Calculated properties

## β-silicon nitride (P6$_3$/m, hexagonal), Fe-on-Si substitution, charge +1, spin 5/2, about Cs symmetry, nucleus: Si with 4 N at 1.72 to 1.76 Å, 3.17 Å from the atom with the most spin
DD-PBE0 on HSE06 geometries results
remark: a state with opposed spins is lower; not HSE06's ground state
site spin magnetisation (Voronoi-cell integration): 0.006 electrons

## interstitial H near the interfaces of the Si(110)/SiO$_2$/HfO$_2$ stack, 1.7 Å into the amorphous HfO2 from interface 3, the second interface of SiO2 with HfO2, bonded to 1 O at charge +1, bonded to 2 Hf at charge -1
DFT-r2SCAN results
remark: one site in one model; shallow levels aren't counted
thermodynamically stable charge state across the entire band gap of Si: 1 e

## MgCp2 adsorbed on hydroxylated monoclinic HfO2(-111), with 2.3 terminal OH, 2.3 bridging OH and 2.3 H2O per nm², coverage 0.76 per nm², intact
r2SCAN+rVV10 results
remark: partly dissociated, with a bond stretched by over 18%; a bond of the surface opens
adsorbate net charge from Bader analysis: 0.15 e
adsorbate-induced shift of the vacuum level: 0.28 eV

## NiW$_3$B$_3$ (Cmcm, orthorhombic), structure optimized with r2SCAN, axes chosen so that c > b > a
r2SCAN + Boltzmann transport with a constant relaxation time results
remark: this method missed its lab check on Hall coefficients for a constant mean free path
ordinary Hall coefficient for B ∥ a and ω$_{cτ}$ ≪ 1 at 295 K (R$_H$ < 0 for electrons): -3.51 ×10⁻¹⁰ m³/C
ordinary low-field Hall coefficient R$_H$ for B ∥ b at 295 K (negative for electrons): -2.09 ×10⁻¹⁰ m³/C
ordinary part of the weak-field Hall coefficient at 295 K for H//c (R$_H$ < 0 if electron-like): -4.01 ×10⁻¹⁰ m³/C
orientation-averaged normal Hall coefficient at 295 K (low field, negative for n-type conduction): -3.20 ×10⁻¹⁰ m³/C

## silicon (Fd$\bar{3}$m, cubic), stretched equally in all directions within (100), thickness unconstrained
DFT-r2SCAN results
ΔV/V$_0$ at 19.5% biaxial strain: 9.0 %
ΔV/V$_0$ at 20% biaxial strain: 3.6 %

## LaNi2AsN (Cmcm), r2SCAN structure, axes a < c < b
DFT-HSE06 results
areal ballistic conductance for transport normal to the (001) plane: 0.535 ×10¹⁵ S/m²
areal ballistic conductance for transport normal to the (100) plane: 0.526 ×10¹⁵ S/m²
areal ballistic conductance for transport normal to the (010) plane: 0.292 ×10¹⁵ S/m²
areal ballistic conductance for transport normal to the (110) plane: 0.517 ×10¹⁵ S/m²
areal ballistic conductance for transport normal to the (101) plane: 0.514 ×10¹⁵ S/m²
areal ballistic conductance for transport normal to the (011) plane: 0.498 ×10¹⁵ S/m²

## L12 scandium trialuminide, Rh-on-Sc substitution
DFT-PBEsol results
remark: not checked against measurements
defect relaxation volume: -3.6 Å³
lower bound over defect orientations of the formation energy change per unit tensile biaxial strain in the (001) plane: 10 meV/%
(dE_f/dε_∥)_max over orientations, (001) biaxial strain, tension positive: 78 meV/%
strain sensitivity of the defect formation energy under [100] uniaxial tensile stress, signed minimum over orientations: -24 meV/%
dE_f/dε for uniaxial stress ∥ [100] (ε > 0 in tension, max. over orientations): 32 meV/%

## a-SiO$_2$ (4.1 OH/nm²), O atom (in C3H9HfNO; bonded to H and Hf) of the adsorbed product of the step (O)2Hf(NEtMe)2* + H2O → (O)2Hf(NEtMe)(OH)* + HNEtMe (earlier: Hf(NEtMe)4 binds at O-H and loses NEtMe as HNEtMe, then the grafted group loses NEtMe as HNEtMe to another O-H), θ = 0.69 nm⁻²
r2SCAN+rVV10 results
remark: one small patch, and a learned potential made the glass; the surface is metastable, as it has a lower form; the product may have lower forms
oxygen–hydrogen bond length: 0.95 Å
oxygen–hafnium bond length: 1.92 Å
height h above the top non-H atom of the adsorbate-free slab: 2.1 Å

## beta-gallium(III) oxide (C2/m, monoclinic), Cu-on-Ga substitution, charge -1, spin 1/2, on the Ga site with 6 O at a mean 2.00 Å, about C1 symmetry, nucleus: O with 3 Ga at 1.85 to 2.07 Å and 1 Cu at 1.99 Å, 1.99 Å from the atom with the most spin
r2SCAN on HSE06 geometries results
remark: in a test radical the isotropic part was over 25% off the all-electron value
Fermi contact hyperfine coupling a$_{iso}$ of ¹⁷O: -47.5 MHz
b(¹⁷O) in A∥ = a + 2b: -14.8 MHz

## bare W(110), reaction MeSO3H → CH3O3S* + H* (by C-H scission; MeSO3H = methanesulfonic acid), 1.13 nm² cell
r2SCAN+rVV10 results
net Bader charge of the reacting C atom at the TS: -0.37 e
net Bader charge of the reacting H atom at the TS: -0.08 e

## reaction Ti(N(CH3)2)2(NH2)(Cp)* → Ti(N(CH3)2)2Cp(NH)* + H* on N/Ti-terminated TiN(100)
RPBE//rev-vdW-DF2 results
activation energy from the adsorbed reactant: 1.20 eV

## gaseous Y(C5H5)3, from the crystal with space group P21/c, 8 formula units per primitive cell, hypothetical packing copied from the Ho analogue
rev-vdW-DF2 results
dipole moment magnitude: 0.03 D
average Y–C bond length: 2.683 Å

## *CH$_2$CHCHCH$_2$ + *O → *CH$_2$CHCHCH + *OH on Ru(0001)
harmonic transition-state theory on r2SCAN+rVV10//rev-vdW-DF2 results
remark: the same calculation in rev-vdW-DF2 missed its lab check on barriers
log10 of the forward rate constant in s⁻¹ at 200 °C, per site at unit coverages: -2.3
log10 of the forward rate constant in s⁻¹ at 300 °C, per site at unit coverages: 0.5
log10 of the forward rate constant in s⁻¹ at 400 °C, per site at unit coverages: 2.4
log10 of the reverse rate coefficient in s⁻¹ per surface site at 300 °C, for unit coverages of the reacting species: 4.1

## a-SiCN:H with 21 at.% H (modeled as Si$_{46}$N$_{32}$C$_{26}$H$_{28}$), one HCl molecule, in the transition state at the diffusion bottleneck of one model cell, within a ring of 11 silicon, 5 carbon and 6 nitrogen atoms, centred 1.77 Å from the nearest atom of the undistorted glass, with a closest contact of 1.42 Å between H and H
r2SCAN+rVV10 results
remark: the glass is a bond-switching model; for the intact gas, which may also react with the glass
highest harmonic eigenfrequency of the guest with the glass immobilised: 2420 cm-1
2nd highest harmonic vibrational wavenumber of the guest in the rigid glass: 480 cm-1
3rd highest harmonic normal-mode frequency of the gas species with the glass network fixed: 450 cm-1
harmonic vibrational frequency of the guest's 4th highest mode with the glass atoms frozen: 240 cm-1
harmonic vibrational frequency of the guest's 5th highest mode with the glass atoms frozen: 110 cm-1

## gas-phase reaction ZrCl3(OMe) → ZrHCl3 + HCHO
r2SCAN-D4//PBE0-D3(BJ) results
remark: not checked against measurements
ΔH(298 K) of reaction: 300.6 kJ/mol

## NBr + Br⁺ + 2e⁻ channel in the electron ionization of gas-phase NBr$_2$
B2GP-PLYP-D3(BJ)//ωB97X-D3(BJ) results
remark: not checked against measurements
E$_{th}$ (thermochemical, 0 K): 13.18 eV